crystal; symmetry; functional; remark; result
Bi6MoO18Ti3; P1; r2SCAN; -; "nearest-neighbour bond length d(Ti–O) 1.76 angstrom; nearest-neighbour bond length d(Mo–O) 1.79 angstrom; nearest-neighbour bond length d(Bi–O) 2.17 angstrom"
RbBeTiSe3; P21/m; r²SCAN+rVV10; -; calculated insulating-spin bandgap 1.46 eV
Ir3La3Sb4; I-43d; r2SCAN; -; "C_abs/V of a small sphere in water (400–700 nm) 14 μm²/μm³; C_abs/V of a small sphere in water (700–1350 nm) 8.1 μm²/μm³"
Pd2SbZr; P63/mmc; r2SCAN; metallic, and in good metals electrons carry most of the heat; "K/μ 3.72; longitudinal speed of sound 4.62 km s⁻¹; transverse speed of sound 2.06 km s⁻¹; average acoustic velocity 2.32 km s⁻¹; Debye temperature T_D 260 K; κ_min 0.69 W/mK"
AgAu; I41/amd; r2SCAN; -; "closest Ag–Ag contact distance 2.91 angstrom; closest Au–Au contact distance 2.91 angstrom"
Sc2SnZn16; R3m; r2SCAN; -; DOS at the Fermi level (SOC included) 0.24 per eV per atom
6H-B Ba3NiO9Sb2; -; r²SCAN+U shifted to the HSE06 gap; -; "calculated blueshift of the absorption onset from the bandgap 0.70 eV; E_onset (direct absorption, α = 10/μm) 4.31 eV; direct absorption coefficient at 589 nm 0.00 per μm; ideal solar conversion efficiency of a 0.5 micron thick PV cell without phonon-assisted absorption 4.4 %"
Al3Sc2W; P63/mmc; r2SCAN; -; electronic density of states at the Fermi level N(E_F) 0.48 per eV per atom
S6TaTi2; P-31m; r²SCAN+rVV10; -; "Bader partial charge averaged over Ti sites 1.80 e; Bader partial charge averaged over Ta sites 2.13 e; Bader partial charge averaged over S sites -0.96 e"
IrRbSe2; P-3m1; HSE06; -; calculated band-gap energy 2.00 eV
Ag2InGa2; C2/m; r2SCAN; -; electronic density of states at the Fermi level N(E_F) 0.31 per eV per atom
Ruddlesden–Popper SRO327; Ccce; r2SCAN; -; magnetic moment at the Ru site 1.12 μ_B
Br6CsInU; P-31c; r²SCAN+U; -; magnetic moment at the U site 1.98 μ_B
NiO12Ra4Re2; R-3m; r²SCAN+U; -; "effective valence band density of states (300 K) 6.6e+20 cm⁻³; spacing between the uppermost valence band and the next one of like spin 0.00 eV; energy spacing ΔE between the α- and β-spin valence-band tops 0.01 eV"
AgCaFSe; P4/nmm; r2SCAN; -; electron effective mass m* 0.32 mₑ
La2Fe2B2C; C2/m; r2SCAN; -; "average volume of lanthanum atoms by Bader partitioning 21.3 Å^3; average volume of iron atoms by Bader partitioning 12.0 Å^3; average volume of boron atoms by Bader partitioning 14.5 Å^3; average volume of carbon atoms by Bader partitioning 12.1 Å^3"